DFT results

C14H11N3S (C2) | r2SCAN+rVV10 | electrons per atom (filled shells, S 3p) 4.3 | band centre from the valence band top (filled shells, S 3p) -1.36 eV
Au5 Ga1 (P21/m, #11) | DFT (r2SCAN) | electrons per atom (filled shells, Au 5d) 9.7 | band centre from the Fermi level (filled shells, Au 5d) -4.58 eV | electrons per atom (filled shells, Ga 4s) 1.5 | band centre from the Fermi level (filled shells, Ga 4s) -6.61 eV | electrons per atom (filled shells, Ga 4p) 2.4 | band centre from the Fermi level (filled shells, Ga 4p) -4.39 eV
Al1 Co3 Hf2 (P63/mmc, #194) | DFT (r2SCAN) | electrons per atom (filled shells, Hf 5d) 3.1 | band centre from the Fermi level (filled shells, Hf 5d) -2.60 eV | electrons per atom (filled shells, Co 3d) 7.9 | band centre from the Fermi level (filled shells, Co 3d) -1.84 eV | electrons per atom (filled shells, Al 3p) 2.5 | band centre from the Fermi level (filled shells, Al 3p) -3.46 eV
Ge1 P1 Te1 (Pnna, #52) | r2SCAN+rVV10 | electrons per atom (filled shells, Ge 4s) 1.4 | band centre from the valence band top (filled shells, Ge 4s) -9.25 eV | electrons per atom (filled shells, Ge 4p) 2.5 | band centre from the valence band top (filled shells, Ge 4p) -4.65 eV | electrons per atom (filled shells, P 3p) 3.4 | band centre from the valence band top (filled shells, P 3p) -3.29 eV
Ba2 In1 O6 Pt1 (Fm-3m, #225) | DFT (r2SCAN) | electrons per atom (filled shells, Ba 5p) 5.9 | band centre from the Fermi level (filled shells, Ba 5p) -10.91 eV | electrons per atom (filled shells, Pt 5d) 7.3 | band centre from the Fermi level (filled shells, Pt 5d) -4.44 eV | electrons per atom (filled shells, In 5s) 0.4 | band centre from the Fermi level (filled shells, In 5s) -6.68 eV
Co3 Ga2 Ta1 (P-3m1, #164) | DFT (r2SCAN) | electrons per atom (filled shells, Ga 4p) 2.5 | band centre from the Fermi level (filled shells, Ga 4p) -4.04 eV
Ca2 Ge1 Ni4 P3 (P-4m2, #115) | DFT (r2SCAN) | electrons per atom (filled shells, P 3p) 4.1 | band centre from the Fermi level (filled shells, P 3p) -4.33 eV
Ba1 Cu8 Zn4 (I4/mmm, #139) | DFT (r2SCAN) | electrons per atom (filled shells, Ba 5p) 6.0 | band centre from the Fermi level (filled shells, Ba 5p) -13.33 eV | electrons per atom (filled shells, Cu 3d) 9.8 | band centre from the Fermi level (filled shells, Cu 3d) -3.07 eV | electrons per atom (filled shells, Zn 3d) 10 | band centre from the Fermi level (filled shells, Zn 3d) -7.68 eV
Cl8 Cs1 H2 V1 (C2/m, #12) | r2SCAN+rVV10 | electrons per atom (filled shells, Cl 3p) 5.3 | band centre from the valence band top (filled shells, Cl 3p) -1.89 eV
Ti5GeSb2 (I4/mcm) | DFT (r2SCAN) | electrons per atom (filled shells, Ti 3d) 3.1 | band centre from the Fermi level (filled shells, Ti 3d) -1.56 eV | electrons per atom (filled shells, Ge 4s) 1.3 | band centre from the Fermi level (filled shells, Ge 4s) -9.50 eV | electrons per atom (filled shells, Ge 4p) 3.2 | band centre from the Fermi level (filled shells, Ge 4p) -3.66 eV
Ge4 La2 Ni3 Pd1 (P-4m2, #115) | DFT (r2SCAN) | electrons per atom (filled shells, Pd 4d) 9.2 | band centre from the Fermi level (filled shells, Pd 4d) -3.63 eV | electrons per atom (filled shells, Ge 4s) 1.4 | band centre from the Fermi level (filled shells, Ge 4s) -8.83 eV | electrons per atom (filled shells, Ge 4p) 2.9 | band centre from the Fermi level (filled shells, Ge 4p) -3.13 eV
C11H17CdCl2N3 (P-1, #2) | r2SCAN+rVV10 | electrons per atom (filled shells, C 2p) 2.9 | band centre from the valence band top (filled shells, C 2p) -5.07 eV | electrons per atom (filled shells, Cl 3p) 5.7 | band centre from the valence band top (filled shells, Cl 3p) -1.07 eV
Sr2Ca2Sb2O (I4/mmm) | r2SCAN+rVV10 | electrons per atom (filled shells, Sb 5s) 1.8 | band centre from the valence band top (filled shells, Sb 5s) -8.22 eV | electrons per atom (filled shells, Sb 5p) 5.0 | band centre from the valence band top (filled shells, Sb 5p) -1.30 eV | electrons per atom (filled shells, O 2p) 5.4 | band centre from the valence band top (filled shells, O 2p) -3.45 eV
Cu3 Pt13 (Amm2, #38) | DFT (r2SCAN) | electrons per atom (filled shells, Pt 5d) 9.0 | band centre from the Fermi level (filled shells, Pt 5d) -3.38 eV | electrons per atom (filled shells, Cu 3d) 9.7 | band centre from the Fermi level (filled shells, Cu 3d) -2.21 eV
C7H4CuNS2 (I-4) | r2SCAN+rVV10 | electrons per atom (filled shells, C 2p) 2.7 | band centre from the valence band top (filled shells, C 2p) -5.83 eV | electrons per atom (filled shells, S 3p) 4.1 | band centre from the valence band top (filled shells, S 3p) -4.13 eV
F4 Pd1 (Cmce, #64) | r2SCAN+rVV10 | electrons per atom (filled shells, Pd 4d) 7.6 | band centre from the Fermi level (filled shells, Pd 4d) -4.11 eV | electrons per atom (filled shells, F 2p) 5.4 | band centre from the Fermi level (filled shells, F 2p) -3.33 eV